DFT results

[DFT-r2SCAN] a-InGaZnO4 model prepared by cooling at 3 K/ps, In atom (neighbours O at 2.12, 2.12, 2.13, 2.19, 2.49 and 2.52 Å; nearest metal Zn at 3.00 Å; 4.62 Å from the defect) at an O vacancy (charge +1; the missing O was bonded to 2 In and 1 Ga; nearest metals In at 2.0 Å, Ga at 2.0 Å, In at 2.1 Å, Ga at 3.3 Å and Zn at 3.5 Å) (remark: not checked against measurements; a learned potential made the glass; it may ionize in a larger cell; this method's Ga and In couplings were 30 to 70% too small in two measured radicals; the isotropic part lacks core polarization; this form is never the stable one in HSE06): A_iso(¹¹⁵In) = 96.3 MHz, ¹¹⁵In HFCC (smallest-magnitude principal component) = 94.7 MHz, ¹¹⁵In HFCC (intermediate-magnitude principal component) = 95.0 MHz, principal ¹¹⁵In hyperfine coupling constant of greatest magnitude = 99.1 MHz
[r²SCAN+rVV10] free-standing (001) slab of monoclinic (P21/c) HfO2 with 5 cation layers, no adsorbates (remark: not checked against measurements): surface stress component parallel to the 5.09 Å lattice vector (positive = tensile) = 3.06 N/m, surface stress f⊥ (perpendicular to the 5.09 Å cell edge, positive for tension) = 4.28 N/m, shear surface stress along the 5.09 Å cell edge (absolute value) = 0.02 N/m
[r²SCAN+rVV10] hexagonal wurtzite AlN with a cation-site Si fraction of 8.33% and an anion-site C fraction of 8.33%, zero pressure, one Al44Si4C4N44 SQS, single-domain state (remark: not checked against measurements): e33 piezoelectric coefficient = 1.54 C/m², e31 piezoelectric coefficient = -0.59 C/m², e15 piezoelectric coefficient = -0.29 C/m², effective e31 of a clamped film = -1.02 C/m²
[transition-state theory on rev-vdW-DF2//r²SCAN+rVV10] bare molybdenum(110), reaction MoO2Br2 → MoOBr2* + O*, supercell area 1.12 nm², p_gas = 10 Pa (remark: this method missed its lab check on sticking probabilities; a higher saddle may lie on the way; a structure isn't fully relaxed; an unconfirmed saddle; other bonds change too; the adsorbed molecule has a nearly broken bond; the product can fall back, so it assumes a further step that takes 1 s; with estimated vibrations): log10 of the net rate per site in s⁻¹ at 150 °C, ignoring competing reactions = 3.8, log10 of the net rate per site in s⁻¹ at 250 °C, ignoring competing reactions = 3.2, log10 of the net rate per site in s⁻¹ at 350 °C, ignoring competing reactions = 2.7, log10 of the net rate per site in s⁻¹ at 450 °C, ignoring competing reactions = 2.3
[r²SCAN+rVV10] one Rh atom on unsupported monolayer hexagonal BN containing a Stone-Wales defect, adsorbed from above (remark: this method missed its lab check; the atom heals the defect): atom height above the monolayer mid-plane = 1.73 angstrom
[r²SCAN+rVV10] a-SiO2 (1 OH per 6 Si, Si36O75H6 supercell), reaction Si-OH + HF → Si-F + H2O of one molecule with one Si-OH bond, at one 1.62 Å bond in a linkage with Si–O–H angle 122°, chosen for a low saddle-point energy, nearest neighbours 4 O for the attacked Si and 1 H plus 1 Si for the leaving O (remark: this method missed its lab check on reaction energies; the glass is a bond-switching model; counted from a lower form of the glass): ΔG of reaction with the byproduct outgassed at 25 °C, 1 bar per gas = -0.28 eV, ΔG of reaction with the byproduct outgassed at 400 °C, 1 bar per gas = -0.31 eV, ΔG of reaction with the byproduct outgassed at 900 °C, 1 bar per gas = -0.32 eV
[r²SCAN+rVV10] Si(OH)(OtBu)3 adsorbed on α-cristobalite SiO2(101) with 4.9 single silanols per nm², intact molecule, surface coverage 0.61 nm^-2: shortest hydrogen bond donated by surface O-H groups, H···O distance = 1.67 angstrom, largest change in C-O bond length on adsorption = 0.021 angstrom, largest change in Si-O bond length on adsorption = 0.020 angstrom, largest change in O-H bond length on adsorption = 0.020 angstrom
[rev-vdW-DF2] adsorbed SiF2 on bare Ru(0001), intact molecule, surface coverage 0.99 nm^-2 (remark: the same calculation in r2SCAN+rVV10 missed its lab check): adsorption energy, defined as E(adsorbate/surface) − E(surface) − E(free adsorbate) = -2.76 eV
[r²SCAN ΔSCF] indium phosphide (InP), As substituting for In, charge +2, atom: As with 4 P at 2.37 Å, part of the defect (remark: such values missed their lab check; one k-point can split like atoms by about 0.3 eV): initial-state contribution to the As 3d core-level shift relative to substitutional As on the In site in charge state 0 = 1.83 eV
[ωB97M-V/SMD//B3LYP-D4] the aqueous cleavage of the Ti-O bond of TiF3-OTi(OH)3 (a cluster model of TiO2) by OH⁻, 3 further explicit waters, etchant at 1 mol/L, hydrolysis (remark: this method missed its lab check; the metal has fewer neighbors than in many solids, so may react far more easily than its film; the metal may hold too few waters; ωB97M-V's barriers on metals are below measured ones; forms with a further bridge, which can be much lower, were left out): contribution of the gas-phase electronic energy to Δ‡G at T = 25 °C = 36.3 kJ/mol, implicit solvation term in ΔG‡ (25 °C) = 19.8 kJ/mol, ZPE correction to the activation free energy at 25 °C = -9.0 kJ/mol, thermal enthalpy component of the free energy barrier at 25 °C = 0.4 kJ/mol, entropic contribution (−TΔS‡) to the Gibbs free energy of activation at 25 °C = -2.9 kJ/mol
[r²SCAN-D4//ωB97X-D3(BJ)] the gas-phase dissociative ionization e⁻ + AlMeI2 → AlI2⁺ + CH3 + 2 e⁻ (remark: not checked against measurements): thermodynamic energy threshold E_thr at 0 K = 10.42 eV
[PBEsol on rescaled r²SCAN geometries] tantalum (Ta) in Im-3m, isolated 1.81 nm thick (111) slab, 19 monolayers, 300 K, transport along [1-21] (remark: not checked against measurements; functionals differ widely on its moments): ballistic-limit G/W = 16.8 G₀/nm, Sharvin conductance per unit area = 0.724 ×10¹⁵ S/m², conductance per unit cross section relative to bulk in the ballistic limit = 0.401, σ/σ_bulk (same constant τ) = 0.159
[CCSD(T)//ωB97X-D3(BJ)] gas-phase DI channel e⁻ + BH2(CF3) → 2e⁻ + BH(CF3)⁺ + H (remark: not checked against measurements): thermodynamic energy threshold E_thr at 0 K = 13.43 eV
[DFT-r2SCAN] alpha-aluminum oxide in R-3c, Mo in an interstitial position (remark: the spin is unsure; a lower state may be missing): number of singly occupied orbitals in the +6 charge state = 0.0, number of singly occupied orbitals in the +2 charge state = 2, number of singly occupied orbitals in the +1 charge state = 1, number of singly occupied orbitals in the 0 charge state = 0.0, number of singly occupied orbitals in the -4 charge state = 0.0, Mo site-projected magnetic moment inside the PAW augmentation sphere, defect charge +2 = 1.67 μ_B
[r²SCAN+rVV10//rev-vdW-DF2] CCCC* → 2 C2* on Si-terminated CoSi2(111) (remark: the same calculation in rev-vdW-DF2 missed its lab check; the surface itself rearranges): forward activation barrier from the adsorbed reactant = 0.83 eV
[r²SCAN+rVV10] single molybdenum adatom on the (110) surface of tungsten whose outermost layer is 25 at.% molybdenum (remark: not checked against measurements; the added element's arrangement is assumed): lowest-barrier direction's hop activation energy = 0.817 eV
[transition-state theory on ωB97M-V//PBE0-D3(BJ)] the gas-phase reaction SiH3(NEt2) + H2O → SiH2(NEt2)(OH) + H2 (remark: not checked against measurements; the barrier from the reactants' complex may be much higher): base-10 logarithm of the per-molecule reaction rate in s⁻¹ at 200 °C and p(co-reactant) = 100 Pa = -12.2, base-10 logarithm of the per-molecule reaction rate in s⁻¹ at 300 °C and p(co-reactant) = 100 Pa = -9.8, base-10 logarithm of the per-molecule reaction rate in s⁻¹ at 400 °C and p(co-reactant) = 100 Pa = -8.0
[HSE06 on r²SCAN geometries] zinc oxide (ZnO) in P63mc, growth-type intrinsic stacking fault (I1) on (0001), 2% biaxial tensile strain in the plane, periodic repeat of 48 Å (remark: not checked against measurements): theoretical bandgap narrowing = 0.048 eV, VBM shift relative to the perfect crystal = 0.029 eV, conduction band offset relative to the perfect crystal (positive upward) = -0.019 eV, theoretical energy gap Eg of the pristine crystal (no fault) = 2.545 eV
[r²SCAN+rVV10//rev-vdW-DF2] Rh2Si in Pnma, (101) face, outer planes as cut: Rh/Si/Rh/Rh at depths of 0.0/0.2/0.6/1.4 Å, axes: 5.5 × 3.9 × 7.4 Å (remark: not checked against measurements): surface energy = 2.71 J m-2
[DFT-HSE06] (111) twin boundary of monoclinic ZrO2 (remark: from thin grains and few k-points, so it can be tenths of an eV off; the two grains' band edges are offset, which narrows the gap): theoretical Eg = 4.93 eV, highest occupied level minus bulk valence band maximum = 0.20 eV, lowest unoccupied level with respect to the bulk conduction band bottom = 0.06 eV
[HISS] diamond (carbon), F at a substitutional site, overall spin moment 2 μB when the defect charge is -1, 1 μB when it is -2 (remark: from an extrapolated curve; such barriers missed their lab check, and real ones can be far lower): classical barrier for electron capture at charge state -1 (configuration-coordinate diagram) = 0.06 eV
[RPBE on rescaled r²SCAN geometries] copper (Cu) in Fm-3m, pair of substitutional aluminum (replacing copper) and interstitial oxygen atoms, 4.05 Å pair in a 108-site cell, 1 host atom common to both first shells, O–Cu coordination number 6 (remark: not checked against measurements): E_bind (> 0 attractive, < 0 repulsive) = 0.029 eV
[transition-state theory on ωB97M-V//PBE0-D3(BJ)] gas-phase reaction Si(tBu)(OMe)3 → SiH(OMe)3 + Me2C=CH2 (remark: not checked against measurements): log10 k_uni (s⁻¹) in the high-pressure limit at 200 °C = -25.5, log10 k_uni (s⁻¹) in the high-pressure limit at 300 °C = -18.8, log10 k_uni (s⁻¹) in the high-pressure limit at 400 °C = -14.1
[rev-vdW-DF2//r²SCAN+rVV10] HBr on NH2/H-terminated Si(100)-(2×1), one of each per dimer, with the NH2 groups all on one side of the dimer row, intact molecule, surface coverage 0.85 nm^-2 (remark: not checked against measurements; at best metastable, as a reacted form is lower in r2SCAN+rVV10): adsorption energy, defined as E(adsorbate/surface) − E(surface) − E(free adsorbate) = -0.26 eV